Simulation summary

Task: estimate the rev-vdW-DF2 result for the elementary step *SiHF → *SiF + *H on the Ni/Si-terminated (010) facet of NiSi in the cell setting with b < a < c.
Answer: silicon-hydrogen distance in the activated complex (bond being broken) 2.50 Å, transition-state imaginary-mode wavenumber with immobile slab atoms, sign dropped 318 cm^-1, net adsorbate charge at the transition state from Bader analysis 0.05 e and ΔZPE‡ (forward) -0.07 eV